CoPtZnAl [No. 216] by r2SCAN meta-GGA → elastic stiffness constant C11 225 GPa, elastic stiffness constant C12 147 GPa, elastic stiffness constant C44 108 GPa
KBiGeS4 [No. 14] by r²SCAN+rVV10 → elastic stiffness constant C44 9.4 GPa, elastic stiffness constant C55 15.3 GPa, elastic stiffness constant C66 14.6 GPa, elastic stiffness constant C15 -8.6 GPa, elastic stiffness constant C25 0.3 GPa, elastic stiffness constant C35 2.3 GPa
Fe3Ni [Cmmm] by r2SCAN meta-GGA → elastic stiffness constant C44 43.3 GPa, elastic stiffness constant C55 128 GPa, elastic stiffness constant C66 128 GPa
C10H18Cu2N4O10 [No. 2] by r²SCAN+rVV10 → elastic stiffness constant C45 -2.5 GPa, elastic stiffness constant C46 -3.6 GPa, elastic stiffness constant C56 2.5 GPa
SrMg4Ga2 [No. 65] by r2SCAN meta-GGA → elastic stiffness constant C11 79.6 GPa, elastic stiffness constant C12 31.1 GPa, elastic stiffness constant C13 16.8 GPa, elastic stiffness constant C22 65.1 GPa, elastic stiffness constant C23 31.8 GPa, elastic stiffness constant C33 78.9 GPa
Y6Mg5Sn [Cmmm] by r2SCAN meta-GGA → elastic stiffness constant C44 49.9 GPa, elastic stiffness constant C55 51.0 GPa, elastic stiffness constant C66 12.5 GPa
NaNbCl6 [P21/c] by r²SCAN+rVV10 → elastic stiffness constant C44 10.9 GPa, elastic stiffness constant C55 5.9 GPa, elastic stiffness constant C66 7.4 GPa, elastic stiffness constant C15 2.0 GPa, elastic stiffness constant C25 -0.5 GPa, elastic stiffness constant C35 -0.6 GPa
CoWTeO6 [No. 18] by r²SCAN+U+rVV10 → elastic stiffness constant C11 188 GPa, elastic stiffness constant C12 86.0 GPa, elastic stiffness constant C13 36.2 GPa, elastic stiffness constant C22 171 GPa, elastic stiffness constant C23 19.0 GPa, elastic stiffness constant C33 98.2 GPa
Y5As4Te [No. 12] by r²SCAN+rVV10 → elastic stiffness constant C44 49.5 GPa, elastic stiffness constant C55 61.4 GPa, elastic stiffness constant C66 76.5 GPa, elastic stiffness constant C15 -7.3 GPa, elastic stiffness constant C25 -17.0 GPa, elastic stiffness constant C35 25.0 GPa
WMnNi6 [P4/mmm] by r2SCAN meta-GGA → elastic stiffness constant C11 320 GPa, elastic stiffness constant C12 168 GPa, elastic stiffness constant C13 174 GPa, elastic stiffness constant C33 306 GPa, elastic stiffness constant C44 143 GPa, elastic stiffness constant C66 140 GPa
triclinic Mn4Al11 by r2SCAN meta-GGA → elastic stiffness constant C44 73.0 GPa, elastic stiffness constant C55 81.4 GPa, elastic stiffness constant C66 71.7 GPa, elastic stiffness constant C14 2.3 GPa, elastic stiffness constant C15 -7.7 GPa, elastic stiffness constant C16 -13.3 GPa
MgRuO4 [No. 14] by r2SCAN meta-GGA → elastic stiffness constant C46 -45.6 GPa
SrInSnBi [No. 47] by r²SCAN+rVV10 → elastic stiffness constant C11 67.5 GPa, elastic stiffness constant C12 31.2 GPa, elastic stiffness constant C13 34.9 GPa, elastic stiffness constant C22 61.4 GPa, elastic stiffness constant C23 33.8 GPa, elastic stiffness constant C33 58.2 GPa
CsY(SeO3)2 [No. 205] by r2SCAN meta-GGA → elastic stiffness constant C11 70.1 GPa, elastic stiffness constant C12 20.6 GPa, elastic stiffness constant C44 32.2 GPa
C15H8BrNS2 [No. 2] by r²SCAN+rVV10 → elastic stiffness constant C44 2.3 GPa, elastic stiffness constant C55 11.2 GPa, elastic stiffness constant C66 4.5 GPa, elastic stiffness constant C14 0.5 GPa, elastic stiffness constant C15 1.8 GPa, elastic stiffness constant C16 -4.3 GPa
La12ZrIn3 [No. 123] by r2SCAN meta-GGA → elastic stiffness constant C11 55.3 GPa, elastic stiffness constant C12 24.6 GPa, elastic stiffness constant C13 25.9 GPa, elastic stiffness constant C33 57.8 GPa, elastic stiffness constant C44 21.7 GPa, elastic stiffness constant C66 27.0 GPa
Mg2CoGa [No. 194] by r2SCAN meta-GGA → elastic stiffness constant C11 136 GPa, elastic stiffness constant C12 65.8 GPa, elastic stiffness constant C13 40.3 GPa, elastic stiffness constant C33 87.6 GPa, elastic stiffness constant C44 51.2 GPa
Y2RhAu [No. 123] by r2SCAN meta-GGA → elastic stiffness constant C11 150 GPa, elastic stiffness constant C12 83.3 GPa, elastic stiffness constant C13 79.2 GPa, elastic stiffness constant C33 149 GPa, elastic stiffness constant C44 29.7 GPa, elastic stiffness constant C66 34.0 GPa
YSc2Ni4Si4 [No. 71] by r2SCAN meta-GGA → elastic stiffness constant C44 91.4 GPa, elastic stiffness constant C55 101 GPa, elastic stiffness constant C66 112 GPa
La8AuAl2 [No. 12] by r2SCAN meta-GGA → elastic stiffness constant C11 47.6 GPa, elastic stiffness constant C12 28.6 GPa, elastic stiffness constant C13 24.4 GPa, elastic stiffness constant C22 69.2 GPa, elastic stiffness constant C23 36.0 GPa, elastic stiffness constant C33 57.3 GPa
LiYSiO4 [No. 14] by r2SCAN meta-GGA → elastic stiffness constant C44 45.4 GPa, elastic stiffness constant C55 53.4 GPa, elastic stiffness constant C66 68.1 GPa, elastic stiffness constant C15 4.7 GPa, elastic stiffness constant C25 6.9 GPa, elastic stiffness constant C35 -2.5 GPa
LaRu2PN [No. 63] by r2SCAN meta-GGA → elastic stiffness constant C44 57.6 GPa, elastic stiffness constant C55 76.4 GPa, elastic stiffness constant C66 81.8 GPa
LaMo2O6 [No. 4] by r²SCAN+U → elastic stiffness constant C11 142 GPa, elastic stiffness constant C12 93.5 GPa, elastic stiffness constant C13 92.1 GPa, elastic stiffness constant C22 230 GPa, elastic stiffness constant C23 139 GPa, elastic stiffness constant C33 222 GPa
Pr(OH)3 [P63/m] by r2SCAN meta-GGA → elastic stiffness constant C11 100 GPa, elastic stiffness constant C12 41.4 GPa, elastic stiffness constant C13 50.1 GPa, elastic stiffness constant C33 155 GPa, elastic stiffness constant C44 16.0 GPa